## HfPt3Se6Te2 [P3m1, trigonal]
optPBE-vdW results
density of states within about 0.4 eV of the Fermi level: 0.298 states/eV per atom

## SrCu [Pnma, orthorhombic]
GGA-PBEsol results
density of states within about 0.4 eV of the Fermi level: 0.551 states/eV per atom

## Na2PtS2 [Immm, orthorhombic], (010) surface plane, 6.6 Å thick
HISS+SOC results
calculated band gap: 2.97 eV

## HfNbTe4 [P-3m1, trigonal]
vdW-DF3-opt2 results
density of states within about 0.4 eV of the Fermi level: 0.484 states/eV per atom

## In2GaP2As [Cm, monoclinic]
r2SCAN meta-GGA results
calculated widest gap near the Fermi level: 0.846 eV
calculated gap between filled and empty levels: 0.846 eV

## MgS2 [Pa-3, cubic], (001) surface plane, 6.1 Å thick
GGA-PBEsol results
electron affinity: 3.41 eV

## HfTiNiSi3 [Amm2, orthorhombic], (010) surface plane, 3.7 Å thick
PBEsol+SOC results
surface energy: 1.82 J/m²

## SbSeS [Cm, monoclinic]
HSE06+D3 results
energy of mixing from SbSe2 and SbS2 in the C2/m structure: 9.987 meV/atom

## KMnCl3 [P4/mbm], (101) surface, 8.1 Å film
GGA-PBEsol results
remark: not the ground state
surface energy: 0.16 J/m²

## VInF3 [C2/m, monoclinic], (010) surface plane, 8.0 Å thick
r2SCAN meta-GGA results
net magnetic moment: 0.50 μB per atom

## triiron silicide [P63/mmc, hexagonal]
r2SCAN meta-GGA results
calculated band gap: 0.00 eV
measured: Fe3Si (Fm-3m): band gap 0 eV (metallic, no gap)

## CdCo2F6 [P-31m, trigonal], (10-10) surface plane, 13.4 Å thick
HSE06 hybrid DFT results
calculated band gap: 3.86 eV

## La2Rh3Ni [R-3m, rhombohedral], point defect Ag(Rh), 1 in every 12 substituted
HSE06 hybrid DFT results
substitution energy: 1.26 eV

## SrSiO3 [Pna21], (010) surface, 11.3 Å film
GGA-PBEsol results
surface energy: 0.59 J/m²

## SrLaAgSe3 [P21/m, monoclinic], (100) surface plane, 15.3 Å thick
r2SCAN meta-GGA results
ionization potential: 5.30 eV

## ordered Hf0.75Ti0.25As [P3m1, trigonal]
HSE06 hybrid DFT results
remark: doubtful: it includes the strain energy of another functional's geometry
formation energy: -1.13 eV per atom

## CuNbO3 [P-1, triclinic], point defect Ag(Cu), 1 in every 6 substituted
evGW@r2SCAN results
calculated widest gap near the Fermi level: 2.384 eV
calculated gap between filled and empty levels: 2.384 eV
measured: undoped CuNbO3 (C2/m): band gap 2.0 eV (approximate value)

## MgLa2PtO6 [P21/c, monoclinic]
MACE-MPA-0 (machine-learned potential) results
remark: without LO-TO splitting
highest zone-center phonon frequency: 604 cm⁻¹

## Sc6PtSe2 [P-62m], neutral Sc vacancy (11-fold site), 27-atom cell, from the pure elements
r2SCAN meta-GGA results
formation energy: 0.98 eV

## Mg2SnSiP4 [I-4], Bi substituting for Sn, 1 in 8
GGA-PBEsol results
remark: doubtful: the moment doesn't fit the electron count, so bands are partly filled on this k-mesh
calculated widest gap near the Fermi level: 0.685 eV
calculated gap between filled and empty levels: 0.000 eV

## Hf2TiMo3N6 [P1, triclinic], point defect Ti(Mo)⁰ (site 2 of 3), 36-atom supercell, referenced to the pure elements
GGA-PBEsol results
formation energy: -1.95 eV

## CrPt2 [Fmmm, orthorhombic], point defect B(i)⁰, 36-site supercell
GGA-PBEsol results
remark: doubtful: it relaxed to a cell whose proportions differ from the given one's by over 8%
density of states within about 0.4 eV of the Fermi level: 0.732 states/eV per atom
net spin moment of the cell: 0.048 μB
largest spin moment on one atom: 2.062 μB

## Cd5HgSe3Te3 [P3m1, trigonal], point defect I(Se) (site 1 of 3), 1 in every 9 substituted
PET-OMAD-S (machine-learned potential) results
substitution energy: 0.28 eV

## Fe2Ir9Rh [P4/mmm]
r2SCAN meta-GGA results
density of states within about 0.4 eV of the Fermi level: 0.925 states/eV per atom
spin polarisation near the Fermi level: 11.65 %
largest spin moment on one atom: 3.171 μB